Calculated properties

formula	symmetry	theory	remark	formation enthalpy [eV per atom]
monoclinic Co2NiPd	P21/m	DFT (PBEsol)	-	0.07
Sr2ZnH6	I4/mmm	PET-MAD-S 1.6 (machine-learned potential)	-	-0.44
tetragonal BaSrCl4	P4/mmm	DFT (PBEsol)	-	-2.60
orthorhombic Cd2SnGeAs4	Aem2	DFT-LDA	doubtful: it includes the strain energy of another functional's geometry	-0.02
rhombohedral LiOsCl6	R-3	r2SCAN meta-GGA	-	-0.94
LuCo5	P6/mmm	r2SCAN meta-GGA	-	-0.13
monoclinic RuCuAl4	C2/m	MS-B86bl	doubtful: it includes the strain energy of another functional's geometry	-0.39
monoclinic Zn2SnAs3	Cm	HSE06 hybrid DFT	doubtful: it includes the strain energy of another functional's geometry	-0.16